DFT results

With DFT (PBEsol), we obtain for AgZn2GaSe4 in Pm an a-axis lattice constant of 6.687 Å, a b-axis lattice constant of 3.991 Å, a lattice parameter c of 7.056 Å, a volumetric mass density of 5.505 g/cc, an average nearest-neighbor distance of 2.428 Å and a conventional unit cell angle β of 90.09 °. With WC, we obtain for Cd$_{5}$Pb$_{3}$S$_{7}$Te in #8 (remark: doubtful) a harmonic average of the effective mass of holes over crystal directions of 1.580 m_e. Calculations on NbPt$_{6}$Sn in #123 with MACE-MPA-0 (machine-learned potential) yield a second-order elastic constant C$_{44}$ of 52.58 GPa, a Hill-averaged Poisson ratio of 0.369, a v$_{L}$ (polycrystal) of 4.084 km/s, a transverse elastic wave velocity in the polycrystal of 1.858 km/s and a Θ$_{D}$ (elastic) of 245.5 K. With rev-vdW-DF2, we obtain for PbF$_{4}$ in #15 an electron effective mass m* of 0.33 m_e. Calculations on KC2N2I in C2/m (-1% uniaxial strain along [010]) with DFT (PBEsol) yield an atomic volume of 24.8 Å^3/atom. With HSE06+D3, we obtain for CdAs$_{2}$S$_{4}$ in #166 a calculated VBM–CBM gap of 1.31 eV. With MACE-MPA-0 (machine-learned potential), we obtain for Sr2BaAsPO8 in R3m an atomic volume of 14.4 Å^3/atom. With AM05, we obtain for FePd$_{3}$B$_{4}$ in #25 (moments aligned in the same direction) a calculated VBM–CBM gap of 0.00 eV.